With DFT (r2SCAN), we obtain for ZrPt12Sn3 in P4/mmm a bulk modulus of 224 GPa.
With DFT (r2SCAN), we obtain for WFe2Ir in I-4m2 a permittivity at 633 nm (ε1) of 8.1 and a permittivity at 633 nm (ε2) of 30.
Calculations on CaMn2F6 in P42/mnm with r²SCAN+U yield a quadrupole coupling size (Mn) of 20.1 MHz and a highest NQR line (Mn) of 5.96 MHz.
Calculations on CaScPdPt in F-43m with DFT (r2SCAN) yield a nearest neighbours (Ca–Pd) of 2.92 Å, a nearest neighbours (Ca–Pt) of 2.92 Å and a nearest neighbours (Sc–Pd) of 2.92 Å.